Calculated properties

orthorhombic CaScSn (Pnma) was studied in r2SCAN meta-GGA, where its atomic volume equals 28 Å^3/atom.